an O vacancy near the interface of amorphous HfO2 on amorphous SiO2 (model 2), 1.2 Å into the amorphous SiO2 from interface 1, total charge 0, reaction: Si-Si + H2 → Si-H + H-Si
functional: r2SCAN meta-GGA
remark: one path at one site in one model; an end point may not be fully relaxed; may include a change elsewhere in the stack; the products have a lower arrangement; not checked against measurements
energy of the final state relative to the neutral site alone and H2 in the gas: 0.42 eV

β-Si3N4 (P63/m, no. 176), B_Si–Si_N complex, 3-fold Si-coordinated N site, mean distance 1.73 Å, total magnetic moment 0 μB for q = 0 and 1 μB for q = -1
functional: HSE06 hybrid DFT
remark: the same atoms are lower as another defect; one charge is never the lowest (negative U); such barriers missed their lab check, and real ones can be far lower
Marcus capture barrier (electron capture at charge 0): 0.01 eV

Si2N2O (Cmc21, no. 36), Al_Si–V_O complex, C1 geometry, q = -1
functional: r2SCAN meta-GGA
mean distance from Al to 3 N neighbours (for the defect's Al): 1.863 Å
net spin moment: 0 μB

ZrAl3 (I4/mmm), D023 structure, in tension along [110], other stresses relaxed
functional: GGA-PBEsol
remark: the same calculation in r2SCAN missed its lab check
ideal tensile strength (first peak of the true stress): 17.5 GPa